Calculated properties

RPBE//r2SCAN+rVV10 predicts that the etch step *NiBr + *Br → NiBr2(g) (the Ni is an adatom, and takes Br from the terrace) on Ni(111) with 4.8 Br/nm² on the terrace (A = 0.83 nm² per surface cell) (remark: not checked against measurements; another form of the site takes a further ligand with no barrier; the open-shell product is less sure) has a ΔE$_{rxn}$ (to separated products) of 0.85 eV.
ωB97M-V/SMD//B3LYP-D4 predicts that the first intermediate in the aqueous cleavage of the Si-N bond of Si(OSiH3)(NH2)2-NHSiH3 (a cluster model of silicon oxynitride) by HF with H3PO4 (3 further explicit waters, etchant at 1 mol/L, its parts already together, associative path; at this point: adduct) has a Wiberg bond order between the central Si and the leaving N of 0.73, an IAO-derived charge of the silicon center of 1.81 e, an IAO atomic charge on the departing N atom of -1.15 e and a Wiberg bond index of the newly formed Si–F bond of 0.48.
r2SCAN meta-GGA gives C on O's site next to Ga on Zr's site in monoclinic ZrO2 (P21/c) (charge +3, at a 3-fold site of O, C1 symmetry, atom: the defect's C, with 2 O and 1 Ga as neighbours) an Einstein frequency along the stiffest axis (all other atoms fixed) of 1210 cm^-1, an Einstein-oscillator wavenumber ν̃_E for one atom vibrating along its second-stiffest axis in an otherwise rigid lattice of 1173 cm^-1 and a single-atom vibrational frequency in the softest direction with all other atoms frozen of 481 cm^-1.
r2SCAN meta-GGA predicts that the point defect Fe$_{\mathrm{i}}$ in alpha-niobium dioxide (I4$_1$/a, No. 88) (remark: this charge state isn't settled) has a nearest-neighbour Fe–O distance, charge state +6 of 1.85 Å, a nearest-neighbour Fe–O distance, charge state +3 of 1.98 Å and a nearest-neighbour Fe–O distance, charge state +1 of 1.98 Å.
HSE06 hybrid DFT predicts that Y$_{\mathrm{Hf}}$-Y$_{\mathrm{Hf}}$ in monoclinic hafnium oxide (charge -1, spin 1/2, about C1 symmetry, nucleus: Hf with 7 O at 2.04 to 2.26 Å, 3.89 Å from the atom with the most spin) (remark: a lower, rearranged state exists; the isotropic part lacks core polarization) has an A$_{iso}$(¹⁷⁷Hf) of -2.87 MHz and a dipolar ¹⁷⁷Hf hyperfine coupling constant T (A∥ = a$_{iso}$ + 2T) of -0.06 MHz.
HSE06 hybrid DFT gives Li$_{\mathrm{i}}$-Ga$_{\mathrm{As}}$ in zinc-blende gallium arsenide (F$\bar{4}$3m, No. 216) (global-minimum configuration found for each charge state) (remark: the spin is unsure; it may have changed its form) a ΔE$_f$ at -2% biaxial strain in the (001) plane, lowest-energy defect orientation, q = +1, E$_F$ = E$_{VBM}$ of 136 meV.
CCSD(T) with a fixed core hole on r2SCAN+rVV10 geometries gives an F atom (bonded to S; F-S 1.66 Å; one of 2 alike) of gaseous sulfur tetrafluoride (SF4) (isolated molecule) a F 1s BE shift (reference: F attached to H in HF vapor) of -1.50 eV.
RPBE//rev-vdW-DF2 gives the reaction Mo((CH3)3CN)2(N(CH3)2)2* → Mo(CH3C(CH2)(CH3)N)((CH3)3CN)(N(CH3)2)2* + H* on Mo(321) precovered with 1.8 (CH3)3CN per nm² (lateral cell area: 1.67 nm²) (remark: it may split as it lands; the reactant is unbound in this method, so this means little) an activation energy from the adsorbed reactant of 2.07 eV.
r2SCAN meta-GGA gives a Ga atom (neighbours O at 1.86, 1.87 and 1.91 Å; nearest metal Zn at 3.03 Å; 2.13 Å from the defect) with the most spin in its sphere at an O vacancy holding one H (charge 0; as H on metal; the missing O was bonded to 1 In, 1 Ga and 1 Zn; nearest metals Ga at 2.1 Å, Zn at 2.2 Å, In at 2.2 Å, Zn at 3.3 Å and Zn at 3.5 Å) in amorphous phase of In-Ga-Zn-O with 1:3:6 cation stoichiometry (remark: not checked against measurements; a learned potential made the glass; it may ionize in a larger cell; this method's Ga and In couplings were 30 to 70% too small in two measured radicals; the isotropic part lacks core polarization; this form is never the stable one in HSE06) an A$_{iso}$(⁶⁹Ga) of 3758 MHz, a principal value of A(⁶⁹Ga) with the smallest magnitude of 3679 MHz, a ⁶⁹Ga hyperfine principal value (intermediate in magnitude) of 3681 MHz and a largest-magnitude principal value of the ⁶⁹Ga hyperfine tensor of 3915 MHz.
RPBE on rescaled PBEsol geometries predicts that a freestanding 0.68-nm-thick (111)-oriented thin film of Pt (platinum) (Fm$\bar{3}$m, No. 225) (slab of 3 atomic layers, ordered Cl adlayer (7.5 atoms/nm²) on the top surface, 300 K, transport along [10$\bar{1}$]) (remark: not checked against measurements; the adsorbed atoms are so close that they probably repel and overlap) has a ballistic conductance per unit width for a Fermi level shift of -0.2 eV of 12.8 G₀/nm, a ballistic conductance per unit width for a Fermi level shift of -0.1 eV of 12.7 G₀/nm, a ballistic conductance per unit width for a Fermi level shift of +0.1 eV of 11.8 G₀/nm and a ballistic conductance per unit width for a Fermi level shift of +0.2 eV of 10.7 G₀/nm.
ωB97M-V//r2SCAN+rVV10 with a CCSD(T) cluster correction gives the etch step (*N)2(*NH)SiF + HF(g) → (*N)2SiF2···*NH2 (HF adding across the Si-N back bond (to *NH), with a neighbouring group of the surface as the proton's relay) on beta-Si$_3$N$_4$ (0001) surface bearing 6.0 NH$_2$ and 6.0 NH per nm² (A = 1.50 nm² per surface cell) (remark: not checked against measurements) an adsorption energy of the unreacted molecule (negative = exothermic) of -0.64 eV.
r2SCAN meta-GGA gives the 90 O atoms in amorphous phase of In-Ga-Zn-O with 5:1:6 cation stoichiometry (quenched, defect-free, sample ID 5) (remark: not checked against measurements; a learned potential made the glass) a site-averaged initial-state O 1s core-electron binding energy (CEBE) shift in the 1 In + 1 Ga + 2 Zn coordination environment (11 sites, zero at the mean of all O) of 0.30 eV, a mean initial-state 1s binding energy of the 3 O atoms bound to 1 In and 2 Zn minus that of all O atoms of -0.39 eV, a mean initial-state 1s binding energy of the 12 O atoms bound to 1 In and 3 Zn minus that of all O atoms of -0.01 eV and a mean initial-state O 1s BE shift of the 3 atoms with 4 Zn nearest neighbors (vs. the overall O mean) of 0.20 eV.
r2SCAN+rVV10 predicts that an unsupported 6-cation-layer (010) slab cleaved from ferroelectric o-HfO$_2$ (Pca21) (polar axis c, 2×1 cell, bare, doped with 1 Al for Hf and 1 interstitial H per 53 Å² cell, dopants in the outermost cation layer at the face with the higher vacuum level before doping) (remark: not checked against measurements) has a mean doping-induced bond-vector change in cation layer 1 from the face with the higher pre-doping vacuum level of 0.25 Å, a mean doping-induced bond-vector change in cation layer 2 from the face with the higher pre-doping vacuum level of 0.13 Å, a mean doping-induced bond-vector change in cation layer 3 from the face with the higher pre-doping vacuum level of 0.04 Å, a mean doping-induced bond-vector change in cation layer 4 from the face with the higher pre-doping vacuum level of 0.01 Å, a mean doping-induced bond-vector change in cation layer 5 from the face with the higher pre-doping vacuum level of 0.01 Å and a mean doping-induced bond-vector change in cation layer 6 from the face with the higher pre-doping vacuum level of 0.00 Å.
HSE06 (partly with r2SCAN force constants) + T-matrix and Boltzmann transport gives Ir on C's site in C (Fd-3m) (charge -1, no free-carrier scattering) (remark: the same calculation in r2SCAN missed its lab check on dopants that give free carriers; rough, as it's largely extrapolated to long waves; from a small supercell, whose images affect the defect strongly; the force constants are rough) a phonon heat conductivity for 1 × 10²¹ defects per cubic centimeter at room temperature of 77.0 W m-1 K-1.
RPBE//rev-vdW-DF2 gives RuCl2(CO)2 adsorbed on RuAl(110) exposing both Al and Ru atoms (remark: the same calculation in rev-vdW-DF2 missed its lab check) a formation energy w.r.t. Ru(s) + CH$_4$(g) + H$_2$O(g) + HCl(g) + H$_2$(g) of 1.83 eV.
detailed balance with unit sticking on rev-vdW-DF2 predicts that BH$_2$N(C(CH$_3$)(NCH$_3$))(CH$_3$)(ads) on Co(0001) (remark: this method missed its lab check on binding energies; a lower, chelated state may have been missed) has a log10 of the desorption rate constant in s⁻¹ at 300 °C of -1.1 and a log10 of the desorption rate constant in s⁻¹ at 400 °C of 1.9.
r2SCAN+rVV10 predicts that the point defect Be$_{\mathrm{Al}}$ in Al$_2$SbAs (P$\bar{4}$m2, No. 115) (ordered alloy) has a no. of unpaired e⁻ (charge 0) of 1, a no. of unpaired e⁻ (charge -1) of 0.0 and a μ_Be in the PAW sphere at defect charge state q = 0 of 0.03 μ_B.
r2SCAN+rVV10 predicts that the band of the bend of OH bonded to two Zn (the lower in wavenumber of 2 such; one mode per cell) at the reacting site after the step O-HfCl3* + H2O → O-HfCl2(OH)* + HCl (earlier: HfCl4 binds at O-H and loses Cl as HCl) on amorphous InGaZnO$_4$ slab bearing 6.9 OH per square nanometer of surface (A$_{cell}$ = 1.2 nm²) (remark: not checked against measurements; one small patch, and a learned potential made the glass; other bonds also changed, which the equation doesn't show; the product may have lower forms; less sure, as it couples to atoms that were held) has an IR intensity per cell with the field normal to the surface of 0.0 km/mol.
r2SCAN meta-GGA gives decohesion between adjacent (211) planes in BaF$_2$ (barium fluoride) (Fm$\bar{3}$m, No. 225) (fluorite structure, cleaved between atomic layers 1.26 Å apart, both surfaces terminated by Ba and F) (remark: not checked against measurements; the clean faces are a reconstruction, which may need heat to form) a relaxed work of separation W$_{sep}$ in the 1×1 surface cell (both surfaces combined) of 1.072 J/m^2.
PBE0-D3(BJ)//ωB97X-D3(BJ) gives the exchange reaction Sc(C$_2$H$_5$)$_2$Br(g) + Zn(C$_2$H$_5$)$_2$(g) → Sc(C$_2$H$_5$)$_3$(g) + Zn(C$_2$H$_5$)Br(g) (remark: not checked against measurements) a ΔH of reaction at 298 K of 67.5 kJ mol⁻¹.
HISS gives V_O–2H complex near the interface of a-HfO$_2$ on a-SiO$_2$ (z = 1.5 Å into amorphous SiO$_2$, with z = 0 at interface 1) (remark: one site in one model; not checked against measurements) an E$_{reaction}$ (passivation, H$_2$ reservoir) at E$_F$ = E$_{midgap}$ of amorphous HfO$_2$, negative for exothermic of -0.72 eV.
rev-vdW-DF2 gives the band of the antisymmetric Ti-Cl stretch of Cl bonded to Rh and Ti (one mode per cell) at the reacting site before the step TiCl3* → TiCl2* + Cl* (earlier: TiCl4 dissociates at its bond to Cl) on bare Rh(111) surface (A$_{cell}$ = 1.0 nm²) a mean length of the bonds involved in the stretch of 2.312 Å.
PBEsol ΔSCF on HSE06 geometries gives a Si atom (bonded to 1 O at 1.68 Å and 3 Si at 2.39 to 2.49 Å; 1.3 Å from the defect's centre; 0.3 Å into the Si from the Si/SiO2 interface at the channel's upper face) at an O vacancy (charge 0; 0.1 Å into the amorphous SiO2 from the Si/SiO2 interface at the channel's upper face) in a stack of Si(001)/SiO$_2$/Hf$_{0.5}$Zr$_{0.5}$O$_2$ stack (remark: atoms' shifts narrowly missed their lab check; one small model of the interface; the frozen core made Si's shifts 12% too large in test molecules) a Si 2p XPS chemical shift from the mean binding energy inside the defect-free silicon of 1.22 eV, an initial-state term of the Si 2p XPS chemical shift, measured from the mean peak position within the Si layer of the defect-free model of 1.00 eV and a screening contribution to the Si 2p binding-energy shift with respect to the average inside the silicon without the defect of 0.22 eV.
RPBE on r2SCAN+rVV10 geometries predicts that Sc adatom on a free-standing 1H-MoSe$_2$ monolayer with two neighbouring V_Se2 column vacancies, top and bottom Se missing in each (remark: not checked against measurements; a trap on the path costs more to leave; assumes that the spin changes freely; leaving the opening costs more) has a cross-layer diffusion barrier starting at the landing site of 1.03 eV.